PbBi<sub>2</sub>TeO<sub>8</sub> (Cmmm) | r²SCAN | volume 14.8 Å³ per atom
Sr<sub>2</sub>Ni<sub>2</sub>Ir (C2/c) | r²SCAN | mean Bader charge (Sr) 1.29 e | mean Bader charge (Ni) -0.61 e | mean Bader charge (Ir) -1.36 e
La<sub>4</sub>PdN (C2/c) | r²SCAN | colour CIELAB (L*) 78 | colour CIELAB (a*) -2 | colour CIELAB (b*) 12 | colour CIELAB (C*) 12
GeTaF7 (P21/m) | r²SCAN+SOC | valence spin splitting 0.00 meV | valence spin splitting coefficient α 0.00 eV Å | conduction spin splitting 0.00 meV | conduction spin splitting coefficient α 0.00 eV Å